| formula | symmetry | case | functional | remark | ²⁷Al Fermi contact coupling A_iso [MHz] | ²⁷Al dipolar hyperfine coupling b (A∥ = a_iso + 2b) [MHz] |
|---|---|---|---|---|---|---|
| wurtzite AlN | P63mc | Ga on Al's site next to interstitial N, charge +2, spin 1/2, about C1 symmetry, nucleus: Al with 4 N at 1.83 to 1.95 Å, 2.79 Å from the atom with the most spin | DD-PBE0 on HSE06 geometries | the isotropic part lacks core polarization | 45.7 | 8.68 |
| alpha-alumina | - | Ca_Al-Ca_Al, charge -1, spin 1/2, about C1 symmetry, nucleus: Al with 6 O at 1.85 to 1.98 Å, 2.76 Å from the atom with the most spin | HSE06 | the isotropic part lacks core polarization | -11.2 | 0.71 |